Computed values

formula & space group & method & Ge 4p PDOS per atom integrated over occupied states & DOS-weighted average of E − E_F over occupied Ge 4p states [eV] \\
\hline
orthorhombic Ba2MgIr4Ge4 & Cmcm & r2SCAN meta-GGA & 3.0 & -3.41 \\